We ran r2SCAN+rVV10 on monoclinic ScSn2NbO6 (Pc, no. 7) and found that its average volume per atom is 13.8 A^3/atom.
When orthorhombic CuNbW2S6 (Amm2, no. 38) is calculated with DFT (PBE), the average volume per atom is 20.1 A^3/atom.
We ran r2SCAN+rVV10 on trigonal InSb2Se3 (P-3m1, no. 164) and found that its average volume per atom is 27.5 A^3/atom.
We ran DFT (PBE) on cubic YRh2Pb (Fm-3m, no. 225) and found that its average volume per atom is 19.2 A^3/atom.
When orthorhombic Mn2OCl2 (Fdd2, no. 43) is calculated with r2SCAN+U, the average volume per atom is 19.2 A^3/atom.
We ran r2SCAN+U on triclinic Li3NiF6 (P1, no. 1) and found that its average volume per atom is 9.5 A^3/atom.
We ran r2SCAN+rVV10 on orthorhombic Rb2LiRhBr6 (Pnnm, no. 58) and found that its average volume per atom is 28.5 A^3/atom.
We ran DFT (r2SCAN) on lanthanum hafnium oxide pyrochlore and found that its average volume per atom is 14.2 A^3/atom.